We ran binary-encounter-Bethe (BEB) theory on G0W0 levels//ωB97X-D3(BJ) on gaseous SiF2(NCO) (name: difluoro(isocyanato)silicon) (remark: not checked against measurements) and found that its total electron-impact ionization cross section at 100 eV is 9.11 Å², its total electron-impact ionization cross section at 200 eV is 7.96 Å², its total electron-impact ionization cross section at 500 eV is 5.05 Å² and its total electron-impact ionization cross section at 1000 eV is 3.17 Å². We ran binary-encounter-Bethe (BEB) theory on G0W0 levels//ωB97X-D3(BJ) on gaseous FeCl3 (name: iron trichloride) (remark: not checked against measurements) and found that its total electron-impact ionization cross section at 100 eV is 12.7 Å², its total electron-impact ionization cross section at 200 eV is 10.2 Å², its total electron-impact ionization cross section at 500 eV is 6.11 Å² and its total electron-impact ionization cross section at 1000 eV is 3.75 Å². We ran binary-encounter-Bethe (BEB) theory on G0W0 levels//ωB97X-D3(BJ) on gaseous ZrF4(PH3) (name: tetrafluoro(phosphine)zirconium) (remark: not checked against measurements) and found that its total electron-impact ionization cross section at 100 eV is 12.8 Å², its total electron-impact ionization cross section at 200 eV is 11.2 Å², its total electron-impact ionization cross section at 500 eV is 7.09 Å² and its total electron-impact ionization cross section at 1000 eV is 4.44 Å². When gaseous RhCl2Br (name: bromodichlororhodium) is calculated with binary-encounter-Bethe (BEB) theory on G0W0 levels//ωB97X-D3(BJ) (remark: not checked against measurements; a ground state's spin is unsure), the total electron-impact ionization cross section at 100 eV is 16.1 Å², the total electron-impact ionization cross section at 200 eV is 12.6 Å², the total electron-impact ionization cross section at 500 eV is 7.38 Å² and the total electron-impact ionization cross section at 1000 eV is 4.46 Å². We ran binary-encounter-Bethe (BEB) theory on G0W0 levels//ωB97X-D3(BJ) on gaseous Zn(SiCl3)Cl (name: chloro(trichlorosilyl)zinc) (remark: not checked against measurements) and found that its total electron-impact ionization cross section at 100 eV is 18.0 Å², its total electron-impact ionization cross section at 200 eV is 14.3 Å², its total electron-impact ionization cross section at 500 eV is 8.57 Å² and its total electron-impact ionization cross section at 1000 eV is 5.28 Å². We ran binary-encounter-Bethe (BEB) theory on G0W0 levels//ωB97X-D3(BJ) on gaseous WO2(OMe)2 (name: dimethoxodioxotungsten) (remark: not checked against measurements) and found that its total electron-impact ionization cross section at 100 eV is 16.8 Å², its total electron-impact ionization cross section at 200 eV is 14.1 Å², its total electron-impact ionization cross section at 500 eV is 8.66 Å² and its total electron-impact ionization cross section at 1000 eV is 5.35 Å². We ran binary-encounter-Bethe (BEB) theory on G0W0 levels//ωB97X-D3(BJ) on gaseous GeS2 (name: germanium disulfide) (remark: not checked against measurements) and found that its total electron-impact ionization cross section at 100 eV is 10.1 Å², its total electron-impact ionization cross section at 200 eV is 7.36 Å², its total electron-impact ionization cross section at 500 eV is 4.04 Å² and its total electron-impact ionization cross section at 1000 eV is 2.38 Å². We ran binary-encounter-Bethe (BEB) theory on G0W0 levels//ωB97X-D3(BJ) on gaseous AlH2Br (name: bromodihydridoaluminium) (remark: not checked against measurements) and found that its total electron-impact ionization cross section at 100 eV is 7.53 Å², its total electron-impact ionization cross section at 200 eV is 5.49 Å², its total electron-impact ionization cross section at 500 eV is 3.01 Å² and its total electron-impact ionization cross section at 1000 eV is 1.77 Å². We ran binary-encounter-Bethe (BEB) theory on G0W0 levels//ωB97X-D3(BJ) on gaseous ZrF4(AsH3) (name: (arsine)tetrafluorozirconium) (remark: not checked against measurements) and found that its total electron-impact ionization cross section at 100 eV is 12.9 Å², its total electron-impact ionization cross section at 200 eV is 11.3 Å², its total electron-impact ionization cross section at 500 eV is 7.15 Å² and its total electron-impact ionization cross section at 1000 eV is 4.47 Å². When gaseous N(OH) (name: hydroxonitrogen) is calculated with binary-encounter-Bethe (BEB) theory on G0W0 levels//ωB97X-D3(BJ) (remark: not checked against measurements), the total electron-impact ionization cross section at 100 eV is 3.68 Å², the total electron-impact ionization cross section at 200 eV is 3.17 Å², the total electron-impact ionization cross section at 500 eV is 1.99 Å² and the total electron-impact ionization cross section at 1000 eV is 1.24 Å². We ran binary-encounter-Bethe (BEB) theory on G0W0 levels//ωB97X-D3(BJ) on gaseous CrBr4 (name: chromium tetrabromide) (remark: not checked against measurements) and found that its total electron-impact ionization cross section at 100 eV is 18.9 Å², its total electron-impact ionization cross section at 200 eV is 14.6 Å², its total electron-impact ionization cross section at 500 eV is 8.38 Å² and its total electron-impact ionization cross section at 1000 eV is 5.04 Å². When gaseous SiMe(OMe)3 (name: trimethoxy(methyl)silane) is calculated with binary-encounter-Bethe (BEB) theory on G0W0 levels//ωB97X-D3(BJ) (remark: not checked against measurements), the total electron-impact ionization cross section at 100 eV is 19.9 Å², the total electron-impact ionization cross section at 200 eV is 16.2 Å², the total electron-impact ionization cross section at 500 eV is 9.67 Å² and the total electron-impact ionization cross section at 1000 eV is 5.90 Å².